First-principles data

compound	system	functional	remark	result
α-cristobalite SiO2(101) with 4.9 single silanols per nm²	band of the skeletal bend at Mo bonded to three N and O (mixed with the skeletal bend at C bonded to three C and N; the lower in wavenumber of 2 such; 2 modes per cell) at the reacting site after the step O-H* + Mo(NtBu)2(NMe2)2 → O-Mo(NtBu)2(NMe2)* + HNMe2, 1.6 nm² cell	DFT-PBEsol	not checked against measurements; the product may have lower forms; less sure, as it couples to atoms that were held; rough, from few k-points	integrated IR absorption intensity per cell, summed over both in-plane polarisations 8.3 km/mol
Si(001)-(2×1) slab with the remaining surface sites passivated by hydrogen	band of the bend of GeH bonded to Ge and Si (the higher in wavenumber of 2 such; one mode per cell) at the reacting site after the step GeH3* → GeH* + H2(g) (at the two atoms of one dimer (Ge-GeH3 and Ge-H)), 2.4 nm² surface cell	DFT-PBEsol	not checked against measurements; the product may have lower forms	integrated IR absorption intensity per cell, polarised along the surface normal 0.5 km/mol